Within r2SCAN+rVV10, the reaction Ru(tmm)(CO)3 → C7H5O3Ru* + H* (by C-H scission, with the H going to the surface's N; Ru(tmm)(CO)3 = tricarbonyl(trimethylenemethane)ruthenium) on TiN(100) (clean surface) (1.16 nm² supercell) is found to have a Bader net atomic charge of the reacting Ti at the saddle point of 1.87 e, a Bader net atomic charge of the reacting N at the saddle point of -1.75 e, a Bader net atomic charge of the reacting C at the saddle point of -0.50 e and a Bader net atomic charge of the reacting H at the saddle point of 0.35 e.